(110)-oriented half-Heusler yttrium platinum antimonide surface, t<sub>film</sub> = 13.8 Å; DFT-HSE06; E<sub>vac</sub> − E<sub>VBM</sub>: 3.76 eV
(010)-oriented CoNiGeSi surface in P2<sub>1</sub>/m, t<sub>film</sub> = 8.1 Å; DFT-PBE; workfunction: 4.34 eV
(11-20)-oriented Li<sub>2</sub>AlGa<sub>2</sub>As surface in P3m1, t<sub>film</sub> = 6.4 Å; DFT-PBEsol; workfunction: 4.23 eV
ordered W<sub>0.5</sub>Mo<sub>0.5</sub>C in P-3m1; DFT-PBEsol; DOS within ~0.2 eV of E<sub>F</sub>: 0.336 states/eV per atom; average v<sub>F</sub>: 3.857 10⁵ m/s
Ta6C2N in P312; PET-MAD-S 1.6 (machine-learned potential); K<sub>0</sub>: 259 GPa
Fe<sub>2</sub>Ni, slab model of the (10-10) surface, t<sub>film</sub> ≈ 10 Å, surface ∥ parent {211}_cubic, outermost Fe → Ru; RPBE; DOS within ~0.2 eV of E<sub>F</sub>: 1.206 states/eV per atom; spin polarisation near the Fermi level: -25.74 %; largest on-site spin moment: 2.653 μB
ordered Ga<sub>0.2</sub>Al<sub>0.8</sub>Sb in Imm2, neutral Sb<sub>Al</sub> center (site 1 of 2), relative to the pure elements, supercell of 30 atoms; MACE-MPA-0 (machine-learned potential); ΔE<sub>f</sub>: 1.14 eV
ZrTi<sub>2</sub>SnTe<sub>8</sub> in P2/m, nanosheet, 1 ML; PBE+D3(BJ); workfunction: 4.94 eV
rock-salt YBi in Fm-3m, (001) surface, 9.5 Å film; DFT-PBE; mean nearest-neighbour (NN) spacing: 3.107 Å; separation of the film's two opposite outermost atomic planes: 6.580 Å; smallest interatomic separation: 3.041 Å
(001)-oriented YGaO<sub>3</sub> surface in C2/m, t<sub>film</sub> = 18.1 Å; HSE06@PBE; EA: 4.65 eV
pyrite FeS2 in Pa-3, (001) surface, 10.7 Å film; DFT-PBEsol (remark: doubtful); mean nearest-neighbour (NN) spacing: 2.160 Å; separation of the film's two opposite outermost atomic planes: 9.180 Å; smallest interatomic separation: 2.111 Å
(110)-oriented zinc-blende mercury(II) selenide surface in F-43m, t<sub>film</sub> = 19.9 Å; Stillinger-Weber (force field); specific surface energy: 0.53 J/m2